DFT results

| formula | symmetry | system | method | remark | result |
|---|---|---|---|---|---|
| Bi4Si3O12 | I-43d | vanadium incorporated on the Bi sublattice, 1 in 8 | DFT-LDA | - | net spin magnetic moment per cell 1.999 μB; maximum local spin moment 1.752 μB |
| AgZnPO4 | I-4 | Si substituting for P, 1 in 5 | r2SCAN+rVV10 | - | net spin magnetic moment per cell 1 μB; maximum local spin moment 0.130 μB |
| Sn2Ge9Si | P3m1 | Ga incorporated on the Sn sublattice (Ga_Sn) (site 1 of 2), 1 in 8 | DFT-LDA | doubtful | net spin magnetic moment per cell 0.000 μB; maximum local spin moment 0.000 μB |
| CaBi2ZrO6 | R3 | Cd incorporated on the Bi sublattice (Cd_Bi) (site 2 of 2), 1 in 8 | SOGGA | - | net spin magnetic moment per cell 0.999 μB; maximum local spin moment 0.067 μB |
| RbMnP | P4/nmm | neutral missing P atom (v_P), 24-atom cell | HSE06 hybrid DFT | doubtful: the result may owe much to the strain of another method's geometry | net spin magnetic moment per cell 29.11 μB; maximum local spin moment 3.724 μB |
| CaSnO3 | R-3 | Ga incorporated on the Sn sublattice (Ga_Sn), 12.5% Ga | PBEsol+D3 | - | net spin magnetic moment per cell 0.999 μB; maximum local spin moment 0.111 μB |
| Na2LiIrCl6 | R3 | neutral missing Cl atom (v_Cl) (site 1 of 2), 40-atom cell | r2SCAN meta-GGA | - | net spin magnetic moment per cell 1 μB; maximum local spin moment 0.592 μB |
| KBa2BiO5 | Immm | N incorporated on the O sublattice (N_O) (next to 1 Bi), 1 in 20 | vdW-DF-C09 | - | net spin magnetic moment per cell 1 μB; maximum local spin moment 0.856 μB |
| MgAl2O4 | Cmcm | P incorporated on the Mg sublattice (P_Mg), 10% P | GGA-PBEsol | - | net spin magnetic moment per cell 1 μB; maximum local spin moment 0.270 μB |
| BaCuO6I | P312 | S incorporated on the O sublattice (S_O), 2.08% S | r2SCAN+D3(BJ) | - | net spin magnetic moment per cell 16 μB; maximum local spin moment 1.012 μB |
| rock-salt CaO | Fm-3m | Ge substituting for O, 12.5% Ge | DFT-LDA | - | net spin magnetic moment per cell 1.952 μB; maximum local spin moment 0.592 μB |
| Hf3TiO8 | Pm | La incorporated on the Hf sublattice (La_Hf) (site 3 of 3), 1 in 12 | GGA-PBEsol | - | net spin magnetic moment per cell 0.982 μB; maximum local spin moment 0.171 μB |
| alpha-NiMoO4 | C2/m | Nb substituting for Mo (site 2 of 2), 25% Nb | r2SCAN+rVV10 | - | net spin magnetic moment per cell 7 μB; maximum local spin moment 1.641 μB |
| KAg2AlF6 | R-3 | Ca substituting for K, 1 in 4 | HSE06 hybrid DFT | doubtful | net spin magnetic moment per cell 0.000 μB; maximum local spin moment 0.000 μB |
| RbAg2FeV2O8 | P-3 | neutral antisite Rb on the Ag sublattice (Rb_Ag), 42-atom cell | GGA-PBEsol | not the ground state | net spin magnetic moment per cell 15 μB; maximum local spin moment 3.788 μB |
| Li2CaHfF8 | I-4 | neutral H interstitial defect (H_i), 24-atom cell | GGA-PBEsol | - | net spin magnetic moment per cell 1 μB; maximum local spin moment 0.685 μB |
| Cd3Zn5S4Te4 | P3m1 | Bi incorporated on the Te sublattice (Bi_Te) (site 4 of 4), 1 in 12 | r2SCAN meta-GGA | doubtful: the moment doesn't fit the electron count, so bands are partly filled on this k-mesh | net spin magnetic moment per cell 0.574 μB; maximum local spin moment 0.148 μB |
| Al3P2As | P21 | Si incorporated on the P sublattice (Si_P) (site 2 of 2), 1 in 16 | DFT-LDA | doubtful | net spin magnetic moment per cell 0.247 μB; maximum local spin moment 0.094 μB |
| double perovskite Sr2AlTaO6 | Fm-3m | Re substituting for Ta, 1 in 4 | GGA-PBEsol | - | net spin magnetic moment per cell 1.999 μB; maximum local spin moment 1.425 μB |
| CaAgRhH6 | F-43m | Mn incorporated on the Rh sublattice (Mn_Rh), 1 in 4 | PBEsol+SOC | - | net spin magnetic moment per cell 2 μB; maximum local spin moment 1.994 μB; maximum on-site orbital magnetic moment (absolute value) 0.085 μB |
| Mg2OS | Pmmn | P incorporated on the S sublattice (P_S), 1 in 8 | r2SCAN+D3(BJ)-ATM | - | net spin magnetic moment per cell 1 μB; maximum local spin moment 0.432 μB |
| GaAl4P4As | Cm | neutral antisite Al on the P sublattice (Al_P) (site 2 of 4), 30-atom cell | DFT-LDA | doubtful: the moment doesn't fit the electron count, so bands are partly filled on this k-mesh | net spin magnetic moment per cell 0.778 μB; maximum local spin moment 0.078 μB |
| MgCu2P2O8 | C2 | neutral missing Cu atom (v_Cu) (site 1 of 2), 52-atom cell | r2SCAN meta-GGA | doubtful: two programs disagree under PBEsol | net spin magnetic moment per cell 7 μB |
| V4HfTiO10 | Amm2 | neutral missing O atom (Va_O) (next to 2 Ti and 2 V), 48-atom cell | r2SCAN+D3(BJ) | - | net spin magnetic moment per cell 24 μB; maximum local spin moment 1.608 μB |
| alpha-Zn3V2O8 | - | P incorporated on the Zn sublattice (P_Zn) (site 1 of 2), 1 in 6 | DD-RSH-CAM | - | net spin magnetic moment per cell 3 μB; maximum local spin moment 1.227 μB |
| aphthitalite (K3NaS2O8) | - | neutral H interstitial defect (H_i), 28-atom cell | GGA-PBEsol | - | net spin magnetic moment per cell 1 μB; maximum local spin moment 0.296 μB |
| CuCrO2 | Cmcm | neutral missing Cr atom (v_Cr), 32-atom cell | GGA-PBEsol | - | net spin magnetic moment per cell 2 μB; maximum local spin moment 2.389 μB |
| rocksalt PbTe | - | Rh incorporated on the Pb sublattice (Rh_Pb), 1 in 16 | optB88-vdW | doubtful | net spin magnetic moment per cell 0.457 μB; maximum local spin moment 0.187 μB |
| Mg3Pb4S3Se4 | Cm | Sb substituting for Se (site 4 of 4), 1 in 12 | r2SCAN+rVV10 | doubtful: the moment doesn't fit the electron count, so bands are partly filled on this k-mesh | net spin magnetic moment per cell 0.556 μB; maximum local spin moment 0.127 μB |
| BaSrFe2O6 | P4/mmm | neutral missing Ba atom (v_Ba), 40-atom cell | GGA-PBEsol | doubtful: two programs disagree under PBEsol | net spin magnetic moment per cell 27.62 μB |
| Ni2GeO4 | Fd-3m | Sb substituting for Ni, 1 in 8 | r2SCAN meta-GGA | - | net spin magnetic moment per cell 13 μB; maximum local spin moment 1.652 μB |
| Al2PAs | R3 | Ge incorporated on the Al sublattice (Ge_Al) (site 3 of 4), 1 in 16 | MS-B86bl | - | net spin magnetic moment per cell 1 μB; maximum local spin moment 0.107 μB |